Relaxed structures from a DFT study of these cases:
- an O vacancy with added F near the interface of HfO2 on Si(001)
- an O vacancy near the interface of HfO2 on Si(001)

They can include metastable forms and reference structures, such as a clean host or a free molecule. Learned potentials proposed many of the starting structures, and made any amorphous part.

A periodic cell (FH4Hf39O89Si104, charge +1), relaxed in HSE06:
237
Lattice="10.8885 0 0 0 10.8885 0 -0.3885 -0.5417 31.6355" pbc="T T T"
O 1.318 9.345 0.182
O 1.185 4.132 0.292
Si 7.631 8.377 0.4
Si 0.159 10.483 0.419
Si 5.352 10.698 0.439
Si 2.404 3.067 0.555
Si 5.825 4.964 0.744
Si 10.871 5.18 0.663
Si 2.378 8.216 0.708
Si 7.435 3.173 0.763
Si 1.234 1.31 1.692
Si 9.319 9.476 1.7
Si 6.525 1.325 1.852
Si 9.3 4.021 1.931
Si 3.968 4.099 1.939
Si 6.688 6.79 1.906
Si 3.918 9.495 1.891
Si 1.132 6.738 1.982
Si 8.005 -0.028 3.115
Si 10.719 2.596 3.148
Si 2.544 0.01 3.184
Si 5.273 8.117 3.234
Si 10.615 8.144 3.203
Si 5.207 2.647 3.286
Si 2.58 5.435 3.279
Si 8.045 5.464 3.296
Si 9.346 1.296 4.539
Si 1.182 4.007 4.529
Si 1.147 9.513 4.516
Si 6.657 9.507 4.526
Si 3.866 1.307 4.632
Si 6.62 4.053 4.567
Si 3.903 6.797 4.625
Si 9.373 6.797 4.655
Si 5.282 -0.053 5.913
Si 10.688 -0.048 5.916
Si 2.513 2.687 5.947
Si 7.994 2.679 5.898
Si 5.26 5.404 5.944
Si 10.749 5.389 5.921
Si 2.506 8.16 5.914
Si 7.975 8.159 5.94
Si 1.15 1.322 7.276
Si 6.63 1.32 7.277
Si 3.889 4.044 7.301
Si 9.357 4.041 7.254
Si 1.192 6.763 7.295
Si 6.621 6.784 7.278
Si 3.899 9.491 7.262
Si 9.34 9.494 7.305
Si 2.538 -0.032 8.599
Si 5.262 2.674 8.639
Si 10.697 2.69 8.629
Si 8.001 5.417 8.595
Si 5.241 8.123 8.626
Si 10.697 8.116 8.644
Si 7.976 -0.038 8.66
Si 2.544 5.408 8.67
Si 6.643 4.071 9.95
Si 3.874 1.308 9.985
Si 9.348 1.34 9.992
Si 1.162 4.034 10.012
Si 9.337 6.745 10.002
Si 3.922 6.764 10.016
Si 1.198 9.493 9.96
Si 6.587 9.478 10
Si 10.739 -0.024 11.309
Si 7.999 2.738 11.314
Si 2.547 8.143 11.329
Si 7.928 8.075 11.337
Si 5.211 -0.051 11.356
Si 2.526 2.662 11.361
Si 5.295 5.387 11.35
Si 10.7 5.397 11.379
Si 6.573 1.41 12.595
Si 9.336 9.481 12.561
Si 3.921 4.019 12.683
Si 1.218 6.772 12.681
Si 1.176 1.308 12.753
Si 9.333 4.05 12.762
Si 6.61 6.716 12.783
Si 3.867 9.463 12.757
Si 7.972 0.028 13.788
Si 10.669 8.135 13.929
Si 2.633 5.422 14.028
Si 2.513 -0.061 14.144
Si -0.164 2.699 14.112
Si 5.266 2.69 14.087
Si 5.203 8.067 14.115
Si 7.974 5.357 14.186
Si 6.667 9.573 15.132
Si 9.225 1.303 15.281
Si 1.249 4.12 15.408
Si 9.452 6.756 15.385
Si 1.099 9.401 15.402
Si 3.972 1.25 15.485
Si 6.567 4.009 15.586
Si 3.898 6.7 15.597
Si 8.1 8.327 16.419
Si 10.315 10.587 16.543
Si 2.918 2.998 16.625
Si 1.975 7.604 16.624
Si 5.554 -0.033 16.734
Si 0.324 5.866 16.692
Si 7.665 2.283 16.753
Si 5.092 5.178 17.08
O 9.163 9.478 17.189
O 6.627 1.096 17.3
O 6.98 7.629 17.328
O 3.948 3.966 17.487
H 8.362 2.824 17.945
O 10.592 0.401 18.012
F 2.171 2.26 17.985
H 2.183 8.023 18.027
O 4.999 9.888 17.951
O -0.015 5.402 18.2
O 5.65 5.733 18.514
Hf 5.966 7.975 19.02
Hf 9.209 10.212 19.286
O 7.71 8.97 19.401
Hf 0.93 1.352 19.526
O 1.694 10.304 19.534
O 3.912 7.907 19.587
O 10.588 2.855 19.744
Hf 3.704 10.017 19.707
O 8.108 0.892 19.906
O 4.361 1.101 19.89
O 8.592 6.146 19.86
Hf 10.133 4.87 19.96
O 6.034 3.03 20.082
O 10.108 8.776 20.324
Hf 4.035 3.205 20.357
O 2.545 4.584 20.497
Hf 6.87 4.956 20.502
O 5.5 9.74 20.624
O 8.548 3.789 20.7
O 6.525 7.111 20.727
O 10.519 0.404 20.775
Hf 6.266 0.869 20.792
O 2.142 2.036 20.979
O 4.862 5.066 21.127
Hf 3.366 6.633 21.161
Hf 8.375 7.86 21.18
Hf 9.202 2.017 21.41
O 0.37 5.3 21.532
Hf 0.879 9.57 21.495
O 1.546 7.656 21.592
O 2.96 10.091 21.624
O 7.634 9.903 21.889
O 7.318 1.921 22.214
O 4.095 2.873 22.317
Hf 1.668 3.849 22.292
O 4.443 7.69 22.346
O 9.163 6.386 22.425
O -0.202 2.835 22.538
O 6.943 4.944 22.539
O 5.244 0.456 22.651
Hf 3.197 0.842 22.791
Hf 5.715 9.131 22.791
O 10.231 8.768 22.873
O 3.057 5.451 22.952
Hf 0.177 6.785 23.018
O 1.121 -0.199 23.238
O 7.442 7.981 23.243
Hf 5.05 4.563 23.292
O 9.271 0.773 23.382
O 2.043 2.283 23.645
Hf 8.641 9.773 23.73
Hf 7.879 6.032 24.049
Hf 0.228 1.502 24.094
Hf 6.775 1.502 24.134
O 0.882 5.063 24.063
O 1.654 7.75 24.357
O 6.708 10.368 24.429
O 3.322 -0.248 24.513
O 6.004 3.268 24.462
O 5.776 6.022 24.54
O 5.002 8.612 24.781
O 9.957 6.669 24.851
Hf 2.633 6.018 24.975
O 3.7 4.277 25.114
O 8.579 4.44 25.24
Hf 1.673 9.584 25.307
O 0.285 2.878 25.547
O 5.134 1.34 25.611
O 8.889 9.627 25.713
O 0.747 0.42 25.784
O 8.012 1.525 25.768
Hf 10.547 4.819 25.792
O 7.686 7.075 25.855
Hf 4.794 10.281 25.939
Hf 5.712 7.276 26.135
Hf 4.42 3.019 26.43
O 3.689 6.858 26.499
O 1.441 5.691 26.565
Hf 9.444 7.787 26.594
O 0.373 8.734 26.742
O 3.067 9.514 26.807
Hf 7.836 3.298 26.876
O 5.98 4.195 26.929
O 6.247 9.203 27.071
Hf 8.05 -0.132 27.334
Hf 0.52 1.841 27.372
O 2.549 2.709 27.356
O 9.819 3.403 27.365
O 9.926 6.006 27.524
O 9.856 0.514 27.872
O 4.53 0.313 27.97
O 7.13 1.694 28.029
O 6.154 6.739 28.136
Hf 2.393 6.687 28.153
O 8.941 8.924 28.224
O 1.463 0.236 28.556
O 3.723 5.284 28.68
Hf -0.041 9.745 28.721
O 4.773 2.945 28.78
O 7.864 4.32 28.755
Hf 5.896 4.891 28.913
Hf 3.146 9.949 28.85
Hf 10.138 4.641 29.038
O 1.661 8.483 29.013
O 0.572 2.993 29.091
O 6.962 -0.449 29.205
Hf 2.545 3.628 29.177
O 1.251 5.379 29.195
O 4.366 8.412 29.221
Hf 6.355 8.483 29.212
Hf 5.679 1.164 29.3
O 7.481 7.359 30.508
O 10.233 10.265 30.536
O 4.432 -0.058 30.644
O 2.785 2.435 30.761
O 5.374 4.843 30.819
H 7.248 2.295 30.913
O 9.799 5.121 30.923
H 2.642 7.002 31.187
O 6.074 9.006 31.583

A periodic cell (FH4Hf39O89Si104, net moment 1 μB), relaxed in HSE06:
237
Lattice="10.8885 0 0 0 10.8885 0 -0.3885 -0.5417 31.6355" pbc="T T T"
O 1.325 9.366 0.175
O 1.175 4.155 0.305
Si 7.64 8.405 0.416
Si 0.154 10.493 0.402
Si 5.373 10.732 0.438
Si 2.388 3.085 0.571
Si 5.821 4.986 0.739
Si 10.854 5.202 0.651
Si 2.384 8.239 0.706
Si 7.431 3.197 0.771
Si 1.213 1.329 1.689
Si 9.322 9.504 1.71
Si 6.522 1.355 1.868
Si 3.96 4.127 1.938
Si 9.289 4.053 1.937
Si 6.676 6.816 1.906
Si 3.92 9.53 1.88
Si 1.119 6.766 1.969
Si 8.003 0.003 3.121
Si 10.706 2.623 3.148
Si 2.535 0.037 3.177
Si 5.262 8.148 3.231
Si 10.612 8.171 3.206
Si 5.198 2.68 3.291
Si 2.566 5.466 3.271
Si 8.031 5.495 3.3
Si 9.333 1.331 4.545
Si 1.168 4.041 4.524
Si 1.138 9.546 4.517
Si 6.645 9.54 4.526
Si 3.848 1.341 4.629
Si 6.605 4.089 4.573
Si 3.886 6.833 4.619
Si 9.358 6.831 4.655
Si 5.266 -0.018 5.911
Si 10.677 -0.013 5.916
Si 2.497 2.724 5.944
Si 7.978 2.714 5.902
Si 5.24 5.442 5.943
Si 10.733 5.423 5.919
Si 2.492 8.194 5.914
Si 7.96 8.194 5.94
Si 1.132 1.362 7.274
Si 6.609 1.358 7.277
Si 3.868 4.085 7.3
Si 9.338 4.081 7.254
Si 1.171 6.801 7.294
Si 6.599 6.824 7.276
Si 3.88 9.529 7.261
Si 9.321 9.534 7.303
Si 2.518 0.011 8.596
Si 5.239 2.715 8.638
Si 10.676 2.728 8.629
Si 7.977 5.456 8.591
Si 5.221 8.165 8.627
Si 10.676 8.157 8.642
Si 7.956 0.003 8.66
Si 2.521 5.449 8.671
Si 6.617 4.115 9.949
Si 3.85 1.352 9.985
Si 9.321 1.386 9.995
Si 1.137 4.075 10.011
Si 3.896 6.81 10.016
Si 9.308 6.789 9.995
Si 1.171 9.543 9.954
Si 6.562 9.524 10
Si 10.713 0.023 11.31
Si 7.965 2.781 11.318
Si 7.9 8.119 11.334
Si 2.523 8.201 11.322
Si 5.191 0.001 11.358
Si 2.502 2.706 11.36
Si 5.266 5.429 11.351
Si 10.665 5.439 11.369
Si 6.538 1.463 12.614
Si 9.3 9.532 12.557
Si 3.899 4.056 12.686
Si 1.184 6.822 12.65
Si 1.151 1.356 12.755
Si 9.295 4.098 12.761
Si 6.579 6.762 12.781
Si 3.843 9.523 12.755
Si 7.937 0.073 13.798
Si 10.637 8.177 13.905
Si 2.593 5.474 13.989
Si 5.219 2.731 14.122
Si 10.689 2.75 14.103
Si 5.172 8.119 14.109
Si 2.504 0.008 14.15
Si 7.927 5.399 14.192
Si 6.616 9.633 15.147
Si 9.187 1.364 15.283
Si 1.214 4.185 15.368
Si 9.405 6.815 15.367
Si 1.077 9.448 15.355
Si 3.901 1.338 15.546
Si 6.514 4.07 15.617
Si 3.847 6.743 15.557
Si 8.07 8.391 16.415
Si 10.316 -0.25 16.499
Si 0.289 5.921 16.644
Si 1.937 7.658 16.589
Si 2.772 3.059 16.715
Si 5.506 0.033 16.759
Si 7.632 2.344 16.771
Si 5.002 5.252 17.089
O 9.171 9.522 17.158
O 6.605 1.148 17.297
O 7 7.721 17.385
O 3.871 4.053 17.504
H 8.371 2.867 17.943
O 10.656 0.404 17.973
H 2.166 8.072 17.99
O 5.021 9.945 18.007
O -0.015 5.421 18.148
F 2.804 0.845 18.405
O 5.522 5.925 18.477
Hf 5.913 8.032 19.054
Hf 9.295 10.18 19.25
Hf 1.038 1.262 19.473
O 7.697 9.067 19.454
O 3.831 7.944 19.602
O -0.182 2.819 19.726
O 6.045 3.366 19.677
O 1.572 10.071 19.657
Hf 3.627 10.102 19.693
O 8.653 6.162 19.848
O 8.194 0.864 19.865
Hf 10.179 4.826 19.9
O 4.606 1.069 20.19
Hf 4.2 3.201 20.323
O 10.115 8.716 20.297
O 2.617 4.514 20.463
Hf 6.906 5 20.475
O 8.589 3.774 20.638
O 6.555 7.125 20.725
O 5.418 9.57 20.661
O 10.561 0.381 20.763
Hf 6.445 0.483 20.86
O 2.224 1.966 20.962
Hf 3.354 6.574 21.115
O 4.902 5.069 21.172
Hf 8.436 7.821 21.169
Hf 9.238 2.01 21.343
O 0.402 5.233 21.488
Hf 0.871 9.495 21.519
O 1.543 7.584 21.616
O 2.949 10.113 21.654
O 7.578 9.883 21.927
O 7.318 1.865 22.113
Hf 1.697 3.762 22.22
O 4.233 2.826 22.314
O 9.164 6.3 22.415
O 4.403 7.583 22.376
O -0.174 2.765 22.526
O 6.977 4.909 22.527
O 5.346 0.32 22.737
Hf 3.345 0.86 22.722
O 10.125 8.656 22.801
Hf 5.681 8.98 22.83
O 3.053 5.349 22.933
Hf 0.175 6.699 23.002
O 1.008 -0.382 23.35
Hf 5.098 4.509 23.291
O 7.447 7.937 23.256
O 9.229 0.741 23.389
O 2.075 2.19 23.59
Hf 8.637 9.723 23.755
O 0.879 4.991 24.041
Hf 7.888 5.986 24.04
Hf 0.253 1.421 24.069
Hf 6.832 1.458 24.072
O 6.174 3.251 24.429
O 1.649 7.674 24.354
O 3.332 -0.283 24.474
O 5.783 5.991 24.542
O 6.752 10.329 24.553
O 9.963 6.615 24.841
O 4.996 8.565 24.779
Hf 2.641 5.939 24.932
O 3.74 4.197 25.109
O 8.595 4.405 25.221
Hf 1.687 9.548 25.255
O 5.125 1.354 25.54
O 0.292 2.81 25.522
O 8.969 9.58 25.707
O 0.786 0.382 25.809
O 8.045 1.482 25.758
Hf 10.554 4.749 25.765
O 7.689 7.039 25.863
Hf 4.83 10.281 25.882
Hf 5.711 7.235 26.145
Hf 4.386 2.952 26.469
O 1.446 5.599 26.531
O 3.68 6.795 26.476
Hf 9.467 7.729 26.584
O 0.402 8.664 26.749
Hf 7.807 3.26 26.81
O 3.111 9.472 26.773
O 5.945 4.155 26.922
O 6.254 9.168 27.062
Hf 8.048 -0.16 27.283
O 9.795 3.342 27.337
Hf 0.501 1.791 27.357
O 2.521 2.672 27.372
O 9.937 5.946 27.506
O 4.535 0.327 27.915
O 9.854 0.456 27.862
O 7.119 1.67 27.987
Hf 2.341 6.624 28.099
O 6.141 6.708 28.144
O 8.938 8.865 28.21
O 1.463 0.19 28.558
O 7.851 4.29 28.726
O 3.687 5.257 28.679
Hf -0.036 9.696 28.703
O 4.757 2.923 28.796
Hf 3.16 9.906 28.771
Hf 5.879 4.855 28.897
Hf 10.089 4.58 29.015
O 1.695 8.433 28.992
O 0.535 2.949 29.092
O 6.986 -0.457 29.177
Hf 2.501 3.605 29.184
O 1.214 5.336 29.177
Hf 6.412 8.473 29.191
Hf 5.681 1.139 29.272
O 4.443 8.473 29.271
O 7.51 7.376 30.534
O 10.22 10.238 30.516
O 4.479 -0.003 30.655
O 2.76 2.437 30.778
O 5.38 4.851 30.812
H 7.254 2.314 30.926
O 9.777 5.104 30.902
H 2.649 7.014 31.193
O 6.108 9.046 31.616

A periodic cell (FH4Hf39O89Si104, charge -1), relaxed in HSE06:
237
Lattice="10.8885 0 0 0 10.8885 0 -0.3885 -0.5417 31.6355" pbc="T T T"
O 6.631 9.756 0.056
O 1.387 9.442 0.156
O 1.208 4.211 0.311
Si 7.694 8.502 0.417
Si 0.182 10.529 0.384
Si 5.527 0.015 0.514
Si 2.409 3.122 0.561
Si 10.875 5.251 0.635
Si 5.873 5.026 0.747
Si 2.455 8.326 0.7
Si 7.507 3.258 0.814
Si 1.231 1.377 1.689
Si 9.383 9.547 1.741
Si 4.003 4.155 1.931
Si 1.169 6.83 1.94
Si 6.715 6.884 1.893
Si 3.996 9.633 1.861
Si 6.631 1.453 1.991
Si 9.339 4.128 1.981
Si 8.082 0.045 3.184
Si 2.574 0.089 3.179
Si 10.745 2.675 3.175
Si 5.299 8.214 3.227
Si 10.671 8.21 3.224
Si 5.234 2.75 3.344
Si 2.602 5.51 3.257
Si 8.059 5.568 3.32
Si 1.213 4.09 4.542
Si 1.187 9.592 4.536
Si 9.394 1.38 4.596
Si 6.641 4.159 4.611
Si 3.922 6.881 4.616
Si 6.685 9.58 4.553
Si 3.877 1.389 4.653
Si 9.398 6.884 4.68
Si 5.294 0.02 5.935
Si 8.007 2.758 5.932
Si 10.763 5.46 5.942
Si 2.529 8.227 5.933
Si 10.727 0.024 5.956
Si 2.528 2.767 5.977
Si 5.266 5.499 5.974
Si 7.995 8.235 5.975
Si 1.17 1.399 7.318
Si 6.636 1.394 7.307
Si 3.899 4.126 7.335
Si 9.369 4.116 7.288
Si 1.201 6.837 7.32
Si 6.631 6.865 7.315
Si 3.911 9.56 7.29
Si 9.355 9.573 7.339
Si 2.548 0.034 8.636
Si 8 5.481 8.629
Si 7.979 0.034 8.696
Si 5.262 2.743 8.676
Si 10.696 2.755 8.669
Si 2.54 5.479 8.708
Si 5.243 8.195 8.667
Si 10.7 8.184 8.678
Si 3.873 1.374 10.03
Si 9.338 1.413 10.041
Si 6.64 4.136 9.992
Si 9.332 6.81 10.035
Si 1.195 9.565 9.997
Si 6.581 9.551 10.041
Si 1.157 4.097 10.053
Si 3.916 6.835 10.059
Si 5.203 0.014 11.409
Si 10.734 0.046 11.352
Si 2.517 2.722 11.409
Si 7.972 2.794 11.376
Si 5.275 5.437 11.393
Si 10.678 5.451 11.415
Si 7.909 8.13 11.372
Si 2.537 8.215 11.376
Si 9.313 9.546 12.582
Si 6.527 1.483 12.676
Si 3.913 4.065 12.745
Si 1.21 6.815 12.703
Si 1.169 1.371 12.812
Si 9.311 4.107 12.817
Si 6.583 6.767 12.824
Si 3.852 9.537 12.818
Si 7.937 0.076 13.822
Si 10.644 8.178 13.923
Si 2.595 5.452 14.069
Si 2.534 0.041 14.226
Si 5.183 2.712 14.208
Si -0.166 2.778 14.168
Si 7.916 5.393 14.241
Si 5.168 8.103 14.165
Si 6.608 9.638 15.169
Si 9.193 1.371 15.293
Si 9.409 6.816 15.38
Si 1.089 9.444 15.366
Si 1.29 4.133 15.488
Si 3.855 6.716 15.644
Si 3.836 1.403 15.704
Si 6.497 4.054 15.679
Si 8.066 8.387 16.42
Si 10.316 -0.257 16.486
Si 0.283 5.9 16.646
Si 1.921 7.651 16.617
Si 5.492 0.021 16.793
Si 7.635 2.32 16.799
Si 2.612 2.979 17.132
Si 4.99 5.19 17.206
O 9.167 9.524 17.157
O 6.62 1.116 17.328
O 7.004 7.697 17.389
O 3.868 4.041 17.722
O 10.661 0.403 17.958
H 8.384 2.837 17.969
H 2.107 8.086 18.018
O 5.081 9.88 18.045
O -0.067 5.425 18.156
F 2.928 0.57 18.342
O 5.597 5.888 18.569
Hf 5.939 8.005 19.064
Hf 9.318 10.183 19.235
Hf 1.131 1.302 19.35
O 7.719 9.021 19.463
O 3.827 7.865 19.593
O 1.56 10.069 19.641
O 6.038 3.322 19.675
Hf 3.609 10.019 19.695
O -0.19 2.788 19.766
O 8.567 6.134 19.826
O 8.161 0.819 19.874
Hf 10.121 4.776 19.875
O 10.143 8.673 20.212
O 4.598 0.991 20.298
Hf 4.192 3.155 20.297
O 2.602 4.483 20.464
Hf 6.865 4.965 20.483
O 8.543 3.73 20.627
O 10.558 0.358 20.715
O 5.405 9.494 20.65
Hf 6.454 0.404 20.908
O 2.269 1.966 20.89
O 6.521 7.181 20.89
Hf 3.26 6.475 21.049
Hf 8.487 7.793 21.136
O 4.877 5.02 21.183
Hf 9.243 1.96 21.321
O 0.372 5.186 21.442
Hf 0.844 9.475 21.471
O 1.495 7.536 21.569
O 2.904 10.099 21.659
O 7.598 9.804 21.913
O 7.285 1.82 22.133
Hf 1.639 3.689 22.173
O 4.369 2.722 22.329
O 9.126 6.222 22.376
O 4.239 7.469 22.383
O -0.205 2.735 22.533
O 6.944 4.809 22.547
Hf 5.676 8.702 22.644
Hf 3.464 0.802 22.717
O 10.057 8.568 22.681
O 5.439 0.073 22.831
O 3.027 5.22 22.911
Hf 0.145 6.632 22.966
O 9.241 0.684 23.282
Hf 5.069 4.441 23.314
O 7.489 7.929 23.328
O 0.835 10.349 23.381
O 2.058 2.056 23.487
Hf 8.696 9.678 23.684
Hf 0.234 1.353 24.045
O 0.84 4.931 23.989
Hf 7.846 5.963 24.006
Hf 6.822 1.484 24.099
O 1.604 7.584 24.313
O 3.229 10.458 24.388
O 5.72 6.013 24.466
O 6.257 3.281 24.646
O 5.132 8.599 24.673
O 9.934 6.599 24.801
Hf 2.622 5.854 24.888
O 6.876 -0.346 24.996
O 3.736 4.124 25.091
O 8.598 4.422 25.143
O 4.873 1.357 25.21
Hf 1.599 9.466 25.196
O 0.302 2.773 25.478
O 8.258 1.633 25.609
O 9.057 9.496 25.61
Hf 10.528 4.69 25.721
Hf 4.789 10.29 25.732
O 0.774 0.339 25.788
O 7.631 6.938 25.893
Hf 5.663 7.227 26.135
O 3.638 6.75 26.424
Hf 4.427 2.883 26.465
O 1.409 5.524 26.467
Hf 9.42 7.654 26.562
Hf 7.694 3.346 26.668
O 3.099 9.355 26.662
O 0.365 8.585 26.768
Hf 7.916 -0.121 26.932
O 5.83 4.32 26.903
O 6.172 9.148 27.018
Hf 0.427 1.764 27.307
O 2.501 2.678 27.334
O 9.72 3.316 27.27
O 6.687 1.698 27.453
O 9.908 5.889 27.471
O 9.748 0.425 27.742
O 4.356 0.405 27.774
Hf 2.22 6.57 28.036
O 8.822 8.806 28.148
O 6.048 6.798 28.189
O 1.367 0.155 28.493
Hf -0.19 9.714 28.633
Hf 3.047 9.845 28.576
O 7.768 4.245 28.662
O 3.603 5.308 28.727
O 4.706 2.978 28.775
O 7.025 -0.282 28.948
Hf 5.808 4.913 28.879
O 1.687 8.369 28.941
O 0.472 2.902 29.049
Hf 10.014 4.514 28.977
Hf 5.58 1.14 29.118
Hf 2.453 3.59 29.137
O 1.121 5.287 29.12
Hf 6.505 8.603 29.114
O 4.561 8.846 29.365
O 7.543 7.505 30.524
O 10.194 10.211 30.495
O 2.714 2.442 30.742
O 4.759 0.325 30.807
O 5.406 4.867 30.817
O 9.756 5.063 30.878
H 7.366 2.339 30.998
H 2.711 7.088 31.19

A periodic cell (FH4Hf39O89Si104, charge -1), relaxed in HSE06:
237
Lattice="10.8885 0 0 0 10.8885 0 -0.3885 -0.5417 31.6355" pbc="T T T"
O 6.56 9.64 0.069
O 1.379 9.381 0.174
O 1.205 4.162 0.327
Si 7.668 8.423 0.425
Si 0.19 10.488 0.401
Si 5.474 10.804 0.534
Si 2.41 3.08 0.583
Si 5.864 4.979 0.739
Si -0.007 5.21 0.663
Si 2.442 8.263 0.719
Si 7.485 3.2 0.807
Si 1.239 1.327 1.706
Si 9.37 9.494 1.727
Si 4.003 4.114 1.944
Si 6.709 6.817 1.91
Si 3.972 9.559 1.902
Si 6.608 1.384 1.971
Si 9.331 4.065 1.973
Si 1.168 6.776 1.973
Si 2.567 0.039 3.203
Si 8.073 -0.007 3.174
Si 10.743 2.624 3.178
Si 5.298 8.15 3.247
Si 10.659 8.167 3.227
Si 5.234 2.695 3.341
Si 2.607 5.461 3.279
Si 8.058 5.503 3.325
Si 1.211 4.039 4.549
Si 1.176 9.543 4.546
Si 9.388 1.327 4.591
Si 6.641 4.099 4.615
Si 3.925 6.827 4.638
Si 6.687 9.53 4.555
Si 3.88 1.341 4.661
Si 9.396 6.831 4.679
Si 5.3 -0.027 5.937
Si 8.012 2.706 5.933
Si 10.766 5.415 5.944
Si 2.528 8.182 5.94
Si 10.722 -0.022 5.96
Si 2.53 2.719 5.982
Si 5.273 5.443 5.982
Si 7.998 8.186 5.975
Si 6.642 1.347 7.309
Si 1.171 1.352 7.319
Si 3.903 4.077 7.341
Si 9.373 4.07 7.285
Si 1.205 6.791 7.324
Si 6.636 6.817 7.316
Si 3.915 9.517 7.29
Si 9.357 9.525 7.342
Si 2.554 -0.009 8.635
Si 8.011 5.439 8.628
Si 7.986 -0.01 8.697
Si 5.272 2.698 8.678
Si 10.703 2.715 8.667
Si 2.548 5.437 8.709
Si 10.709 8.141 8.681
Si 5.25 8.152 8.663
Si 3.88 1.332 10.027
Si 9.348 1.372 10.036
Si 1.165 4.057 10.05
Si 6.652 4.097 9.99
Si 9.344 6.767 10.035
Si 1.208 9.521 9.999
Si 6.588 9.508 10.036
Si 3.924 6.798 10.057
Si -0.138 0.012 11.344
Si 5.211 -0.031 11.402
Si 2.527 2.686 11.402
Si 7.989 2.759 11.37
Si 5.288 5.404 11.385
Si 10.696 5.414 11.417
Si 7.924 8.094 11.364
Si 2.549 8.174 11.382
Si 9.333 9.509 12.569
Si 6.539 1.444 12.653
Si 3.922 4.036 12.73
Si 1.224 6.775 12.715
Si 1.183 1.337 12.806
Si 9.335 4.068 12.815
Si 6.598 6.737 12.812
Si 3.863 9.501 12.822
Si 7.96 0.048 13.795
Si 10.662 8.153 13.924
Si 2.616 5.41 14.081
Si 2.542 0.011 14.224
Si -0.138 2.743 14.175
Si 5.193 2.677 14.172
Si 7.941 5.368 14.219
Si 5.192 8.074 14.161
Si 6.639 9.617 15.145
Si 9.216 1.325 15.278
Si 9.423 6.789 15.374
Si 1.1 9.421 15.376
Si 1.318 4.092 15.517
Si 6.519 4.014 15.62
Si 3.884 6.687 15.645
Si 3.855 1.382 15.682
Si 8.079 8.362 16.415
Si 10.311 10.588 16.501
Si 0.308 5.884 16.634
Si 1.948 7.626 16.61
Si 5.508 0.017 16.742
Si 7.658 2.298 16.759
Si 2.681 2.938 17.155
Si 5.054 5.147 17.166
O 9.172 9.482 17.168
O 6.622 1.119 17.299
O 6.979 7.672 17.343
O 3.946 3.997 17.749
H 8.378 2.842 17.934
O 10.618 0.393 17.96
H 2.115 8.05 18.018
O 5.072 9.886 17.967
F 2.728 0.373 18.095
O -0.035 5.451 18.151
O 5.719 5.761 18.526
Hf 5.957 8.057 19.031
Hf 1.101 1.29 19.32
Hf 9.283 10.195 19.275
O 7.74 8.985 19.421
O 3.871 7.919 19.549
Hf 3.601 10.054 19.615
O -0.208 2.795 19.688
O 1.527 10.102 19.676
O 8.125 0.853 19.823
Hf 10.168 4.811 19.879
O 8.628 6.138 19.865
O 4.39 1.092 20.021
O 6.03 3.058 19.989
Hf 4.028 3.217 20.175
O 10.099 8.717 20.331
Hf 6.862 4.963 20.409
O 8.553 3.751 20.536
O 2.516 4.589 20.455
O 5.454 9.71 20.575
O 10.524 0.391 20.717
O 6.525 7.126 20.709
Hf 6.302 0.805 20.756
O 2.141 1.985 20.915
O 4.842 5.071 21.045
Hf 3.335 6.612 21.091
Hf 8.391 7.813 21.148
Hf 9.261 2.005 21.265
O 0.335 5.24 21.5
Hf 0.847 9.526 21.5
O 1.517 7.602 21.597
O 2.959 10.103 21.615
O 7.556 9.931 21.899
O 7.376 1.915 22.114
O 4.05 2.905 22.219
Hf 1.676 3.785 22.208
O 4.416 7.645 22.302
O 9.131 6.325 22.431
O -0.209 2.782 22.504
O 6.922 4.952 22.457
O 5.297 0.485 22.639
Hf 3.268 0.893 22.657
Hf 5.673 9.091 22.715
O 3.038 5.411 22.909
O 10.13 8.687 22.853
Hf 0.146 6.719 22.983
Hf 5.041 4.523 23.19
O 7.394 7.957 23.222
O 1.027 -0.324 23.307
O 9.215 0.74 23.419
O 2.03 2.214 23.581
Hf 8.594 9.73 23.702
Hf 0.21 1.45 24.048
Hf 6.834 1.491 24.024
O 0.859 5.011 24.031
Hf 7.826 5.999 24.006
O 6.079 3.25 24.31
O 1.63 7.69 24.339
O 3.325 -0.248 24.429
O 5.722 5.981 24.502
O 6.648 10.364 24.461
O 4.968 8.571 24.724
O 9.929 6.621 24.836
Hf 2.615 5.944 24.907
O 3.683 4.196 25.078
O 8.538 4.408 25.201
Hf 1.661 9.576 25.185
O 0.239 2.829 25.509
O 5.126 1.381 25.563
Hf 10.502 4.77 25.743
O 8.845 9.589 25.69
O 0.764 0.403 25.783
O 7.988 1.499 25.759
O 7.636 7.028 25.843
Hf 4.832 10.295 25.807
Hf 5.657 7.25 26.085
Hf 4.338 2.966 26.44
O 1.405 5.588 26.51
O 3.642 6.786 26.474
Hf 9.415 7.753 26.543
O 0.338 8.715 26.69
O 3.091 9.452 26.694
Hf 7.775 3.274 26.821
O 5.911 4.155 26.893
O 6.21 9.183 27.03
Hf 8.011 -0.133 27.277
Hf 0.466 1.805 27.332
O 9.763 3.363 27.331
O 2.474 2.672 27.36
O 9.906 5.972 27.499
O 9.828 0.46 27.847
O 4.49 0.328 27.909
O 7.127 1.703 28.022
Hf 2.277 6.585 28.068
O 6.055 6.732 28.128
O 8.905 8.868 28.2
O 1.433 0.182 28.53
Hf 3.101 9.88 28.638
O 7.812 4.333 28.715
O 3.64 5.255 28.692
Hf -0.08 9.693 28.67
O 4.713 2.934 28.772
Hf 5.826 4.868 28.873
O 1.656 8.399 28.919
Hf 10.049 4.594 29.007
O 6.962 -0.449 29.142
O 0.493 2.94 29.087
Hf 2.461 3.585 29.181
O 1.17 5.317 29.176
Hf 6.394 8.489 29.161
Hf 5.639 1.145 29.26
O 4.447 8.607 29.359
O 7.486 7.409 30.53
O 10.237 10.212 30.516
O 4.653 0.174 30.808
O 2.742 2.424 30.772
O 5.402 4.83 30.808
O 9.782 5.088 30.916
H 7.325 2.285 30.981
H 2.705 7.035 31.205
